DFT results

4H-SiC (space group P63mc), Mo on C's site, 4H polytype, hexagonal (h) C site, charge +2, Mo relaxed off the site, like an interstitial beside a vacancy, no free-carrier scattering, 1e20 defects/cm³ by r2SCAN + T-matrix and Boltzmann transport (remark: this method missed its lab check on dopants that give free carriers; the defect's scattering is probably a little low) → κ_lat perpendicular to c at 300 K 124 W/m-K, lattice thermal conductivity along the c axis at 300 K 114 W/m-K